We ran r2SCAN+rVV10 on hafnium disulfide (space group P-3m1) (1T phase) and found that its lattice parameter a is 3.628 Å and its unit-cell parameter c is 5.874 Å.
When gaseous TiF4(NHMe2) (name: (dimethylamine)tetrafluorotitanium) is calculated with binary-encounter-Bethe (BEB) theory on G0W0 levels//ωB97X-D3(BJ) (remark: not checked against measurements), the total ionisation cross section σ_ion for 12 eV electrons is 0.0353 Å², the total ionisation cross section σ_ion for 15 eV electrons is 0.419 Å², the total ionisation cross section σ_ion for 20 eV electrons is 3.25 Å², the total ionisation cross section σ_ion for 30 eV electrons is 8.26 Å², the total ionisation cross section σ_ion for 50 eV electrons is 13.3 Å² and the total ionisation cross section σ_ion for 70 eV electrons is 15.2 Å².